At the r²SCAN level, an ordered alloy with platinum at a site fraction x = 1/16 on the ruthenium sublattice of Ru [P63/mmc, No. 194] (electrically neutral P-6m2 cell of Ru15Pt, tensile test along [0001], fully relaxed apart from the imposed strain) shows a true tensile stress (at 12.5% tensile strain) of 37.7 GPa and a true tensile stress (at 15% tensile strain) of 37.5 GPa.
At the harmonic transition-state theory on RPBE//rev-vdW-DF2 level, *CH3C(C)OH → *CH2C(C)OH + *H over Ir(100) shows a log10 of the forward rate constant in s⁻¹ (200 °C) of 0.9, a log10 of the forward rate constant in s⁻¹ (300 °C) of 2.8, a log10 of the forward rate constant in s⁻¹ (400 °C) of 4.2 and a log10 of the backward rate constant in s⁻¹ (300 °C, per site at unit coverages) of 5.0.
At the LAK on r²SCAN geometries level, an O atom (bonded to 2 In and 1 Ga; to 3 In and 1 Ga without the defect; 3.93 Å from the defect) at an O vacancy holding one H (charge -1; as H on metal; the missing O was bonded to 2 In and 2 Ga; nearest metals In at 1.9 Å, Ga at 1.9 Å, Ga at 2.1 Å, In at 2.6 Å and Ga at 3.5 Å) in amorphous In-Ga oxide (In:Ga = 2:1) (remark: such values missed their lab check; a learned potential made the glass; metals trap two of the electrons, and in HSE06 such forms are almost never as stable as charge +1) shows a quadrupole coupling C_Q of ¹⁷O of 2.82 MHz.
At the r²SCAN-D4//ωB97X-D3(BJ) level, the gas-phase ion-pair formation e⁻ + CoCp(vtms) → Co(vtms)⁺ (rearranged) + Cp⁻ + e⁻ (vtms: vinyltrimethylsilane) (remark: not checked against measurements) shows a thermochemical threshold energy at 0 K of 8.01 eV.
At the HSE06 level, the complex formed by a Si-on-N antisite and substitutional Mg on the Si site in beta-Si3N4 (at the N site with 3 Si neighbors (average distance 1.73 Å), spin moment 1 μB in the 0 charge state and 0 μB in the -1 charge state, with the -1 charge state in a metastable structure) (remark: such barriers missed their lab check, and real ones can be far lower) shows a classical capture barrier from the configuration-coordinate curves (electron capture at charge 0) of 0.38 eV and a Marcus capture barrier (electron capture at charge 0) of 0.31 eV.
According to PBEsol ΔSCF on r²SCAN+rVV10 geometries, a Pt atom (bonded to 8 C) of intact adsorbed Pt(MeCp)Me3 on hydroxylated m-ZrO2(-111) slab with 4.5 bridge-bonded OH per nm² of surface (at a coverage of 0.75/nm²) (remark: not checked against measurements; less sure for a transition metal in a compound) has a core-level Pt 4f7/2 binding-energy shift (relative to Pt bonded to 8 C in gaseous Pt(MeCp)Me3) of -0.68 eV.
At the r²SCAN+rVV10 level, an adatom of Ni on free-standing monolayer MoS2 (2H) under 4% biaxial tension (remark: such values missed their lab check) shows a transition level above valence band (+1/0) of -0.22 eV, a transition level below conduction band (+1/0) of 1.10 eV and a transition level relative to the vacuum level (+1/0) of -6.12 eV.
At the HSE06 level, substitutional Si on the P site in InAl3P4 [P-43m, No. 215] (chemically ordered alloy) (remark: the host's gap may be too narrow; not checked against measurements) shows a transition level above valence band (+1/0) of 0.20 eV, a transition level below conduction band (+1/0) of 2.20 eV, a transition level above valence band (0/-1) of 0.68 eV and a transition level below conduction band (0/-1) of 1.72 eV.
According to RPBE, an ordered alloy with phosphorus at a site fraction x = 1/8 on the nitrogen sublattice of TiN [Fm-3m, No. 225] (neutral Ti8N7P cell of symmetry Fm-3m, in tension along [100], other stresses relaxed) has a true tensile stress (at 1% tensile strain) of 4.13 GPa, a true tensile stress (at 2.5% tensile strain) of 9.50 GPa, a true tensile stress (at 5% tensile strain) of 16.5 GPa, a true tensile stress (at 7.5% tensile strain) of 21.4 GPa, a true tensile stress (at 10% tensile strain) of 24.4 GPa and a true tensile stress (at 12.5% tensile strain) of 25.3 GPa.
At the r²SCAN level, rock salt Al0.75Sc0.25N with Mg on 4.17% of the cation sites and Zr on 4.17% of the cation sites (stress-free, one quasi-random Al32Sc12Zr2Mg2N48 cell) (remark: not checked against measurements) shows a lattice constant a of 4.217 Å.
At the r²SCAN on HSE06 geometries level, substitutional Bi on the Y site in cubic Y2O3 (charge +1, spin 1/2, on the Y site with 6 O at a mean 2.28 Å, about S6 symmetry, nucleus: O with 4 Y at 2.24 to 2.33 Å, 4.7 Å from the atom with the most spin, mean of 6 alike) (remark: this charge is never the stable one; in a test radical the isotropic part was over 25% off the all-electron value) shows an isotropic ¹⁷O hyperfine coupling a of -1.68 MHz and an axial ¹⁷O hyperfine coupling b (A∥ = a + 2b) of -1.00 MHz.
At the r²SCAN+rVV10//rev-vdW-DF2 level, SiH3SiH2 on the Si-terminated (110) surface of Mo3Si precovered with 14.8 F/nm² (in-plane cell area 1.35 nm²) (remark: the same calculation in rev-vdW-DF2 missed its lab check on clean surfaces; the surface itself rearranges; the layer rearranges into a higher form than its reference, and a lower one may exist; the layer has a lower arrangement that the search missed; may include a further rebuilding of the surface) shows a formation energy (against SiH4(g) and H2(g)) of -0.24 eV.
At the RPBE on r²SCAN+rVV10 geometries level, a zero-bias junction of w-Zn0.67Mg0.33O(0001) with Al-terminated RuAl(001) on both sides (8 cation layers thick, ordered alloy with zigzag minority-cation chains, CsCl-type RuAl strained to match the film, abrupt interfaces, single domain) (remark: not checked against measurements; the electrode is strained by up to 5.9%; sensitive to the k-mesh; carriers spilled into the film in r2SCAN+rVV10, so barriers and fields reflect a pinned band edge, not the interface) shows an out-of-plane electric field in the film (negative if it opposes the polarization) of -1.8 MV/cm.
At the LC-ωPBE level, an undercoordinated Si atom with three O neighbours near the interface in model 3 of SiO2 on Si(001) (3.6 Å into the amorphous SiO2 from interface 2, total charge 0, reaction: Si• + H2O → Si-OH + H) (remark: one path at one site in one model; the bonds that change differ from those named; the products have a lower arrangement; not checked against measurements) shows an energy of the final state relative to the neutral dangling bond alone and H2O in the gas of -0.61 eV.
At the DD-PBE0 on HSE06 geometries level, the complex formed by substitutional F on the O site and substitutional Al on the Hf site in HfZrO4 [Pc, No. 7] (polar orthorhombic phase, Hf and Zr in alternate (001) planes, charge -1, spin 1/2, on the O site with 2 Hf and 1 Zr at a mean 2.11 Å, about C1 symmetry, nucleus: Hf with 7 O at 2.06 to 2.33 Å, 3.26 Å from the atom with the most spin) (remark: hardly checked against measurements for such a metal; the isotropic part lacks core polarization) shows an isotropic ¹⁷⁷Hf hyperfine coupling a of -8.96 MHz and an axial ¹⁷⁷Hf hyperfine coupling b (A∥ = a + 2b) of 2.22 MHz.
According to r²SCAN, an extra B atom in amorphous Ta36Si14N50 (in one cell, at the highest saddle of the easiest endless path, with nearby atoms N 1.54, N 1.57, Si 2.08, Ta 2.34, Ta 2.34, Ta 2.79 Å away, without zero-point energy) (remark: not checked against measurements; the glass itself settled at a site, which makes this unsure; the glass itself settled at a saddle, which makes this unsure; a most stable site has a host atom moved to another place, and a lower one may have been missed; for H in metallic glasses such barriers are mostly above the measured ones; a learned potential made the glass) has an activation energy of diffusion of 3.52 eV.
According to HSE06, Mg on Al's site next to Y on Al's site in alpha-Al2O3 [R-3c] (charge +1, spin 1, about C1 symmetry, nucleus: O with 4 Al at 1.88 to 2.05 Å, 2.44 Å from the atom with the most spin) has an isotropic ¹⁷O hyperfine coupling a of -11.7 MHz, an axial ¹⁷O hyperfine coupling b (A∥ = a + 2b) of -14.9 MHz, a quadrupole coupling eQVzz/h of ¹⁷O of -1.34 MHz, a field-gradient asymmetry η of 0.72, a net spin on the atom (in its Voronoi cell) of 0.171 electrons and a net s spin on the atom (in its PAW sphere) of 0.004 electrons.
According to r²SCAN on HSE06 geometries, the complex formed by substitutional Sn on the Si site and substitutional Hf on the Si site in alpha-quartz SiO2 [P3221, No. 154] (charge +1, spin 1/2, about C1 symmetry, nucleus: O with 1 Sn at 2.01 Å and 1 Hf at 2.28 Å, with the most spin) (remark: in a test radical the isotropic part was over 25% off the all-electron value) has an isotropic ¹⁷O hyperfine coupling a of -96.0 MHz and an axial ¹⁷O hyperfine coupling b (A∥ = a + 2b) of -128 MHz.
According to PBEsol ΔSCF on r²SCAN+rVV10 geometries, an O atom (in a molecule with no bond to the surface; bonded to H and C; donating an H bond to O) of intact adsorbed CF3COOH on Si(100)(2×1) with 0.5 ML OH and 0.5 ML H paired on each dimer, with OH confined to one side of the row (at a coverage of 0.85/nm²) (remark: the surface is metastable, as it has a lower form; at best metastable, as a reacted form is lower; less sure, as electrons probably drifted into a level that the hole pulls down) has a core-level O 1s binding energy (from the vacuum level of the adsorbate-free surface, calibrated to one measured line) of 538.54 eV.
At the PBEsol on r²SCAN+rVV10 geometries level, a freestanding (0001)-oriented film of wurtzite AlN (P63mc, 7 cation layers thick) (2×2 lateral cell, 3 adsorbed OH⁻ on the positive polar face and 3 H⁺ on the negative one, 1 Sc on Al sites per 33 Å² in the central layers of the film) (remark: not checked against measurements; sensitive to the arrangement of H; its sign can depend on which middle layer the dopants took) shows a change on doping in the vacuum-level step (polarization's positive face minus polarization's negative face) of -0.07 eV.
At the ωB97M-V//ωB97X-D3(BJ) level, gaseous V(NtBu)Cl2 (name: (tert-butylimido)dichlorovanadium) (remark: not checked against measurements) shows an adiabatic ionization energy of 8.71 eV.
At the r²SCAN+rVV10 with HSE06 band edges level, interstitial Ni in zinc-blende InSb [F-43m] (in the growth that favours it most, with chemical potentials relative to the elements of -0.32 eV for Ni) (remark: an unsure finite-size correction; a lower state may be missing; not checked against measurements) shows a formation energy with Fermi level at valence band top (charge +1) of 1.63 eV, a formation energy with Fermi level at valence band top (charge 0) of 1.91 eV and a formation energy with Fermi level in mid gap of 1.81 eV.
According to LAK ΔSCF on r²SCAN geometries, an O atom (neighbours Ga at 1.92 Å (which has 4 O), Zn at 1.95 Å (4 O), Ga at 2.00 Å (5 O), Ga at 2.01 Å (4 O); 2.87 Å from the defect) at an O vacancy (charge 0; the missing O was bonded to 2 Ga; nearest metals Ga at 1.7 Å, Ga at 1.7 Å, Zn at 2.7 Å, Ga at 2.9 Å and Zn at 3.1 Å) in non-crystalline In–Ga–Zn oxide with [In]:[Ga]:[Zn] = 1:4:1 (remark: not checked against measurements; a learned potential made the glass) has a core-level O 1s binding-energy shift (relative to its element's mean in the defect-free film) of 0.58 eV.
At the r²SCAN on r²SCAN+rVV10 geometries level, a surface Rh atom (bonded to 9 Rh, and to Cl of the adsorbate; level with the adsorbate-free surface's top heavy atom; one of 4 alike) beside the adsorbed product of the step WCl5 → WCl4* + Cl* on bare Rh(111) (coverage 1.01 per nm²) (remark: the product may have lower forms) shows a Bader charge of Rh (ground state) of 0.09 e, a Bader charge of Rh (with the core hole, counting its charge) of -0.04 e and a range of the initial-state Rh 3d5/2 shifts over the like atoms (highest less lowest) of 0.12 eV.
According to r²SCAN + T-matrix and Boltzmann transport, substitutional Sr on the Si site in zinc-blende GeSi [F-43m, No. 216] (BTE-RTA, 300 K, ordered host, q = 0, Sr relaxes off-site to an interstitial-like position next to a vacancy, n_def = 1 × 10²⁰ cm⁻³) (remark: this method missed its lab check; rough, as its electronic state depends on the k-points; the real, disordered material conducts heat much less well; rough, as an atom is too loosely held to be harmonic; sensitive to a small gap between the defect's levels) has a phonon frequency (below which 50% of the heat is carried) of 1.4 THz and a phonon mean free path (below which 50% of the heat is carried) of 240 nm.
According to LDA on PBEsol geometries, amorphous Ni30Al45N25 (a-Ni30Al45N25) (melted and then quenched) (remark: its elements have begun to separate, so it may depend on the cell's size; not fully relaxed; a learned potential made the glass) has a density of states at the Fermi level of 0.31 states/(eV atom).
At the r²SCAN+rVV10//rev-vdW-DF2 level, Al(CH3CH(CH2)CH3)2Cl/NiAl(100) (Al-terminated) (remark: the same calculation in rev-vdW-DF2 missed its lab check on binding energies) shows a harmonic free energy of adsorption at 10 Pa (200 °C) of -1.02 eV, a harmonic free energy of adsorption at 10 Pa (300 °C) of -0.73 eV and a harmonic free energy of adsorption at 10 Pa (400 °C) of -0.44 eV.
At the r²SCAN+rVV10 level, one cobalt adatom on a 1×1 commensurate silver overlayer two atomic layers thick on Mo(110) (remark: not checked against measurements; a lower site may have been missed; a lower route may have been missed; the added element's arrangement is assumed) shows a hopping diffusion barrier in the second easiest direction of 0.394 eV and a barrier for exchange with a surface atom of 0.762 eV.
At the r²SCAN level, an O atom (bonded to 3 In and 1 Zn; 3.74 Å from the defect) at interstitial H (charge +1; as a hydroxyl; nearest metals Zn at 2.2 Å, In at 2.6 Å, In at 2.7 Å, In at 2.7 Å and In at 2.9 Å) in amorphous In-Zn oxide (In:Zn = 1:1) (remark: such values missed their lab check; a learned potential made the glass) shows a quadrupole coupling C_Q of ¹⁷O of -3.10 MHz and a field-gradient asymmetry η of 0.60.
At the TASK level, P_C with additional H in the near-interface region of SiO2/4H-SiC(11-20) (interface 1, depth 2.1 Å on the 4H-SiC side) (remark: one site in one model; a metastable level in HSE06; includes a wider rearrangement of the stack; its depth differs with its charge; the same calculation in HSE06 missed its lab check) shows a transition level above valence band of 4H-SiC (+2/+1) of 1.02 eV.
According to G0W0@ωB97X-D3(BJ)//ωB97X-D3(BJ), gaseous H2O (name: water) (remark: not checked against measurements) has a binding energy of occupied level 4 (counted from the highest, with levels of like energy grouped) of 32.5 eV.
At the rev-vdW-DF2//r²SCAN+rVV10 level, the reaction Ge-H* + InMe3 → Ge-Me* + InHMe2 (ligand's swap with surface hydrogen) on Ge(100)-(2×1), with one H on each dimer atom (1.28 nm² cell) (remark: not checked against measurements) shows an activation barrier (from the adsorbed state) of 1.12 eV, a transition-state energy (relative to the separated reactants) of 0.64 eV, a reverse barrier (from the adsorbed products) of 1.09 eV and an overall barrier (largest rise from any state to a later one, desorption included) of 1.12 eV.